Simulation summary

At the PBEsol level, ordered Zr0.5Ti0.5NiSi2 [#6] ((010) plane strained biaxially by +4.5%) shows a computed band gap of 0.00 eV.

According to PBEsol, IrCoSi2 [P21] (+2.4% biaxial strain in the (001) plane) has a longest distance from Co to its first shell of neighbours of 2.944 Å and a strain normal to the (001) plane of -2.635 %.

According to LDA, the scandium gallium nitride ScGa2N3 [#156] has a shear modulus (Hill average) of 62.90 GPa, a Young's modulus (Hill average) of 168.9 GPa, an elastic constant C11 of 308.1 GPa, an elastic constant C12 of 122.1 GPa and an elastic constant C13 of 101.3 GPa.

At the rev-vdW-DF2 level, Al2PCl [P3m1] shows a hole mass (harmonic mean over directions) of 1.345 m_e.

At the PBE level, the palladium ruthenium silicide PdRu3Si2 [#164] (at a pressure of 3 GPa) shows a lattice constant a of 4.179 Å, a lattice constant c of 5.267 Å, a density of 9.708 g/cm³, a mean distance to the nearest neighbour of 2.529 Å and a mean distance from the Ru site to its first shell of neighbours of 2.684 Å.

At the PBEsol level, ordered Ta0.6Nb0.4C [#166] ((0001) plane strained biaxially by +1%) shows a computed band gap of 0.00 eV.

At the PET-MAD-S 1.6 (machine-learned potential) level, LuH3O3 [#173] ((11-20) plane strained biaxially by +3%) shows an energy relative to the unstrained cell of 7.583 meV/atom and a mean in-plane stress, positive in tension of 4.999 GPa.

At the CHGNet 0.3.0 (machine-learned potential) level, magnesium oxide (MgO) ((001) plane strained biaxially by +2%) shows an energy relative to the unstrained cell of 5.578 meV/atom and a mean in-plane stress, positive in tension of 4.386 GPa.

At the PBEsol level, Mg2BVO6 [#146] (-4.5% [11-20] uniaxial strain, lateral dimensions fixed) shows a hole mass (harmonic mean over directions) of 2.046 m_e, an energy relative to the unstrained cell of 19.65 meV/atom and a uniaxial stress, positive in tension of -15.14 GPa.

At the LDA+SOC level, Pt4SiGe3 [Pm] (+3% biaxial strain in the (001) plane) shows a density of states within about 0.2 eV of the Fermi level of 0.279 states/eV per atom.

At the r²SCAN+D3(BJ) level, the magnesium cadmium tin oxide MgCdSnO3 [#99] shows a formation energy of -1.55 eV per atom.

According to PBE, intermetallic NiPd [#166] (using the NiFe cell parameters) has a density of states within about 0.2 eV of the Fermi level of 1.440 states/eV per atom, a mean Fermi velocity of 3.301 10⁵ m/s, a spin polarisation near the Fermi level of -69.45 % and a largest spin moment on one atom of 0.733 μB.

According to PET-MAD-S 1.6 (machine-learned potential), In4GaAlSb6 [Cm] has an elastic Debye temperature of 214.3 K.

At the HSE06 level, VNiSbO6 [#9] (remark: not the ground state) shows a magnetic moment of 0.22 μB per atom.

At the PET-OMat-S (machine-learned potential) level, intermetallic TiRuIrAl [#99] (+2% [110] uniaxial strain, lateral dimensions fixed) shows a lowest optical phonon at the zone centre (negative if imaginary) of 128.8 cm⁻¹.

At the r2SCAN level, Al2InP2As [#119] shows a volume of 23.0 Å³ per atom.

According to r2SCAN, Mg5S4Se [Cm] has a computed smallest direct gap of 3.709 eV.

At the non-SCC DFTB (tight binding) level, β-quartz silica ((0001) plane strained biaxially by -1.5%) shows an energy relative to the unstrained cell of 2.517 meV/atom and a mean in-plane stress, positive in tension of -2.061 GPa.

According to MEAM (force field), intermetallic MnFeCoNi [#25] (+0.8% uniaxial strain parallel to [100]) has a volume of 11.5 Å³ per atom.

At the PBE+D3(BJ) level, PtIrS2Te2 [#8] ((001) plane strained biaxially by -0.75%) shows a computed band gap of 0.00 eV.

At the PBEsol level, the cesium copper niobium selenide Cs2CuNbSe4 [#70] (+1.5% uniaxial strain parallel to [001]) shows a computed band gap of 1.65 eV.

At the r2SCAN level, B5P3As2 [R3m] (+2% biaxial strain in the (0001) plane) shows an electron effective mass of 0.33 electron masses.

At the r2SCAN level, ordered BiSc0.5In1.5N3 [#5] shows a density of 8.843 g/cm³, a mean distance to the nearest neighbour of 2.311 Å, a lattice constant a of 5.937 Å, a lattice constant b of 10.18 Å, a lattice constant c of 5.939 Å and a β of the conventional cell of 111.2 °.

According to PET-OMat-S (machine-learned potential), FeCoPd [Imm2] has a formation energy of 0.04 eV per atom.